Simulation summary

We ran ωB97M-V//ωB97X-D3(BJ) on gaseous TiCl(NMe2) (name: chloro(dimethylamido)titanium) and found that its Ti 3d character of the orbital vacated on vertical ionization is 58 %, its Ti 4s character of the orbital vacated on vertical ionization is 35 %, its residual weight of the vertically ionized orbital after projecting out the occupied free-atom shells is 4 % and its r_rms (ionized orbital, vertical ionization) is 1.5 Å.
When the gas-phase dissociative ionization e⁻ + Al(NEtMe2) → Al + NEtMe2⁺ + 2 e⁻ is calculated with PBE0-D3(BJ)//ωB97X-D3(BJ) (remark: not checked against measurements), the minimum energy thermochemically required for the reaction at 0 K is 8.17 eV.
When the aqueous cleavage of the Si-O bond of Si(OH)3-OSiH3 (a cluster model of SiO2) by F⁻ with NH4⁺ (3 further explicit waters, etchant at 1 mol/L, its parts already together, associative path) is calculated with LC-ωPBE-D3(BJ)/SMD//B3LYP-D4 (remark: this method missed its lab check), the ΔG‡ at 25 °C (maximum rise in G from the reactants or any prior minimum) is 68.1 kJ/mol and the log₁₀(k_TST/s⁻¹) per bond (25 °C, [preassociated etchant] = 1 M) is 0.9.
When a C atom (in C2H5; bonded to 3 H and C) of reacted ZnEt2 (split into C2H5Zn (on O) and C2H5 (on Al)) on clean α-Al₂O₃(0001) (coverage 0.73 per nm²) is calculated with PBEsol ΔSCF on r2SCAN+rVV10 geometries (remark: its lab check passed, but had no case like this; other products may be lower), the BE(C 1s) relative to E_vac of the surface prior to adsorption (single-line experimental calibration) is 288.99 eV.
When the reaction Hf* + SiBr4(g) → [1 Si in Hf's place]* + HfBr4(g) at a top Hf atom (originally bonded to 6 O) on clean (-111)-oriented slab of monoclinic HfO₂ (1.31 nm² cell) is calculated with RPBE//r2SCAN+rVV10 (remark: not checked against measurements), the ΔE of the conversion reaction is 0.45 eV.
When H loss from cyclo[C(CH₂CH₃)CH₂CH₂CH₂CH₂]* to the surface, giving cyclo[C(CH₂CH₃)CH₂CH₂CH₂CH]* + H*, on Ru(0001) is calculated with rev-vdW-DF2 (remark: this method missed its lab check; the saddle is mainly another motion than the bond's breaking), the reaction barrier measured from the adsorbed reactant is 0.21 eV.
We ran r2SCAN-D4//ωB97X-D3(BJ) on the gas-phase electron–MoOBr₃ collision process yielding the MoBr₃⁺ fragment ion, a neutral O atom and 2 free electrons (remark: not checked against measurements) and found that its minimum energy thermochemically required for the reaction at 0 K is 14.78 eV.
When a Hf substitutional on Al (Hf_Al) in GaAl₇N₈ (Cm) (an ordered alloy, on the 4b site with 4 N neighbours at a mean 1.89 Å) is calculated with HSE (remark: a lower state may be missing; this method missed its lab check on levels), the emission FWHM at room temperature for hole capture in charge state 0 is 0.70 eV.
When a La monovacancy (V_La) in A-lanthanum sesquioxide (net spin 1 μB at charge 0 and 0 μB at charge -1, in a metastable form at charge -1) is calculated with HISS (remark: the same atoms are lower as another defect; such values missed their lab check), the emission linewidth at 0 K for electron capture by the 0 charge state is 0.56 eV.
When the reaction PH3(g) → PH2* + H* (dissociative adsorption) at the two atoms of one dimer (bare Si and bare Si) on otherwise Cl-passivated Si(001)-2×1 surface (2.36 nm² cell) is calculated with transition-state theory on r2SCAN+rVV10 (remark: this method missed its lab check on barriers), the log10(k/s⁻¹) from the adsorbed state at 400 °C is 8.1, the log10(k/s⁻¹) from the adsorbed state at 600 °C is 9.1, the log10(k/s⁻¹) from the adsorbed state at 800 °C is 9.8 and the log10(k/s⁻¹) from the adsorbed state at 1000 °C is 10.2.
We ran GGA-PBEsol on Zr-doped anatase TiO₂ (1 Zr replacing Ti per 8 f.u.) (stress-free, space group P-42m) (remark: not checked against measurements) and found that its calculated VBM–CBM gap is 2.15 eV.
When one H2 molecule on free-standing monolayer h-BN with a single B vacancy is calculated with r2SCAN+rVV10 (remark: r2SCAN+rVV10 missed its lab check on the few such cases measured; the molecule can also react with the sheet), the energy of physisorption (negative if energetically favourable) is -0.057 eV.